Q: What does DFT-r2SCAN give for cleavage fracture on a (10-10) plane decorated with F_N substitutional defects in tantalum(III) nitride (TaN) (space group P-6m2, #187) (WC-type structure, 2.95 F per nm² or 1 per 4 primitive cells of the plane, neutral cell, cut between atomic planes 1.70 Å apart, with N outermost on one side and Ta on the other, with F in the crystal before cleaving) (remark: r2SCAN probably overstates the clean faces' magnetism)?
A: The Bader charge of F is -0.86 e, the shortest F-Ta distance is 2.302 Å and the expansion normal to the sheet is 0.04 Å.

Task: estimate the r2SCAN on r2SCAN+rVV10 geometries result for an F atom (bonded to C; one of 2 alike) of intact adsorbed CHF3 on pristine β-Si$_{3}$N$_{4}$(0001) (surface coverage 0.67 nm⁻²) (remark: the surface is metastable, as it has a lower form; at best metastable, as a reacted form is lower; less sure, as electrons probably drifted into a level that the hole pulls down).
Answer: Bader charge of F (with the core hole, counting its charge) 0.07 e and adsorbate's gain of Bader electrons with the core hole (which overstates the charge transfer) 0.21

Task: estimate the r2SCAN on r2SCAN+rVV10 geometries result for an F atom (bonded to 2 Hf of the surface) of reacted NF3 (split into F2N (on N) and F (on Hf)) on aminated monoclinic HfO2(001), with 3.8 bridging NH2 and 3.8 bridging OH per nm² (coverage 0.95 per nm²) (remark: the surface is metastable, as it has a lower form; other products may be lower).
Answer: Bader charge of F (ground state) -0.76 e, Bader charge of F (with the core hole, counting its charge) -0.01 e and adsorbate's gain of Bader electrons with the core hole (which overstates the charge transfer) 0.21

Task: estimate the r2SCAN on r2SCAN+rVV10 geometries result for an F atom (in a molecule with no bond to the surface; bonded to Si; accepting an H bond from O) of intact adsorbed SiMe3F on OH-terminated amorphous SiO$_{2}$ (4.1 OH nm⁻²) (surface coverage 0.69 nm⁻²) (remark: one small patch, and a learned potential made the glass; the surface is metastable, as it has a lower form).
Answer: Bader charge of F (ground state) -0.87 e, Bader charge of F (with the core hole, counting its charge) -0.05 e and adsorbate's gain of Bader electrons with the core hole (which overstates the charge transfer) 0.06

Q: What does DFT-r2SCAN give for Zr on In's site next to interstitial F in bixbyite In2O3 (space group Ia-3) (charge 0, on the In site with 6 O at 2.13 to 2.23 Å, atom: F with 1 Zr at 2.12 Å, 3 In at 2.21 to 2.73 Å and 6 O at 2.36 to 2.68 Å, part of the defect)?
A: The Bader charge of F (ground state) is -0.79 e.

Q: What does DFT-r2SCAN give for F on O's site next to K on Sn's site in α-SnO (space group P4/nmm) (charge 0, atom: F with 3 Sn at 2.31 to 2.37 Å, 1 K at 2.53 Å and 4 O at 2.61 to 2.83 Å, part of the defect)?
A: The Bader charge of F (ground state) is -0.83 e.

Task: estimate the r2SCAN on r2SCAN+rVV10 geometries result for an F atom (bonded to Mo; F-Mo 1.83 Å; one of 2 alike) of intact adsorbed MoF6 on bare wurtzite ZnO(10-10) (coverage 0.75 per nm²) (remark: at best metastable, as a reacted form is lower; a bond of the surface opens).
Answer: Bader charge of F (ground state) -0.53 e

Q: What does r2SCAN on r2SCAN+rVV10 geometries give for an F atom (in ClF, which has no bond to the surface; bonded to Cl) of reacted ClF3 (split into ClF (with no bond to the surface), CH3F (with CH3 from the slab, with no bond to the surface) and F (on Si)) on CH$_{3}$–Si(111) with 100% coverage of the atop sites (surface coverage 0.87 nm⁻²) (remark: other products may be lower)?
A: The Bader charge of F (ground state) is -0.44 e.

Q: What does DFT-r2SCAN give for Y incorporated on the Ca sublattice adjacent to a H interstitial in fluorite calcium difluoride (charge 0, atom: F with 3 Ca at 2.26 to 2.40 Å and 1 Y at 2.28 Å, 2.3 Å from the defect)?
A: The Bader charge of F (ground state) is -0.84 e and the change in the Bader charge of F (from the perfect crystal) is 0.01 e.

Task: estimate the DFT-r2SCAN result for an extra F atom in amorphous Ti42C17N41 (in one cell, at the most stable site, with nearby atoms Ti 1.96, Ti 2.03, N 2.52 Å away) (remark: a learned potential made the glass).
Answer: Bader charge of F -0.75 e, rough partial volume of F 1.3 Å³ and largest displacement of a host atom (one of N) 0.81 Å

Task: estimate the r2SCAN on r2SCAN+rVV10 geometries result for an F atom (in F5Mo; bonded to Mo; one of 5 alike) of the adsorbed product of the step MoF6 → MoF5* + F* on bare Pt(111) (coverage 0.94 per nm²) (remark: the program warned about the relaxation's electronic state; the product may have lower forms).
Answer: Bader charge of F (ground state) -0.52 e and range of the initial-state F 1s shifts over the like atoms (highest less lowest) 0.19 eV

Q: What does r2SCAN on r2SCAN+rVV10 geometries give for an F atom (bonded to 3 La of the surface) of reacted ClF3 (split into ClF (on La) and 2 × F (on La)) on La$_{2}$O$_{3}$(0001) (hexagonal phase, clean surface) (surface coverage 0.83 nm⁻²) (remark: other products may be lower)?
A: The Bader charge of F (ground state) is -0.81 e.

Q: What does r2SCAN on r2SCAN+rVV10 geometries give for an F atom (bonded to Al of the surface) of intact adsorbed SF4 on bare α-Al2O3(0001) (coverage 0.73 per nm²) (remark: partly dissociated, with a bond stretched by over 18%; at best metastable, as a reacted form is lower)?
A: The Bader charge of F (ground state) is -0.72 e.

Task: estimate the DFT-r2SCAN result for F incorporated on the O sublattice adjacent to N incorporated on the O sublattice in zirconium(IV) silicate (ZrSiO$_{4}$) (space group I4$_{1}$/amd, #141) (charge 0, atom: F with 1 Si at 1.71 Å and 2 Zr at 2.24 to 2.59 Å, part of the defect).
Answer: Bader charge of F (ground state) -0.87 e

Task: estimate the DFT-r2SCAN result for an additional F atom in a-Ta$_{50}$Si$_{20}$N$_{30}$ (in one cell, at the highest saddle of the easiest endless path, with nearby atoms Ta 2.02, Si 2.27, Ta 2.36, Ta 2.50 Å away) (remark: a learned potential made the glass).
Answer: Bader charge of F -0.86 e, rough partial volume of F 11.1 Å³ and largest displacement of a host atom (one of Ta) 0.51 Å

Q: What does r2SCAN on r2SCAN+rVV10 geometries give for an F atom (bonded to Si and Ge of the surface) of reacted XeF2 (split into Xe (with no bond to the surface), F (on Ge and Si) and F (on Si)) on Si0.5Ge0.5(100)-(2×1), with one Cl on each dimer atom (coverage 0.82 per nm²) (remark: one random arrangement of the alloy; other products may be lower)?
A: The Bader charge of F (ground state) is -0.85 e, the Bader charge of F (with the core hole, counting its charge) is -0.11 e and the adsorbate's gain of Bader electrons with the core hole (which overstates the charge transfer) is 0.24.